Simulation summary

Formula; Symmetry; Functional; Cesium 5p occupation number per atom; Occupied Cs 5p band center relative to the valence band maximum [eV]; Hydrogen 1s occupation number per atom; Occupied H 1s band center relative to the valence band maximum [eV]; Fluorine 2p occupation number per atom; Occupied F 2p band center relative to the valence band maximum [eV]
CsH2F; Pmmn; r2SCAN+rVV10; 5.9; -5.56; 1.0; -5.16; 5.9; -0.55